{"formula": "MnFe2Pt2Co", "sg": "P4/mmm, #123", "xc": "AM05", "density of states within about 0.2 eV of the Fermi level [states/eV per atom]": 0.741, "spin polarisation near the Fermi level [%]": -43.64, "largest spin moment on one atom [μB]": 3.586}
{"formula": "La5Ga4", "sg": "C2/m, #12", "xc": "DFT-HSE06", "density of states within about 0.2 eV of the Fermi level [states/eV per atom]": 0.588}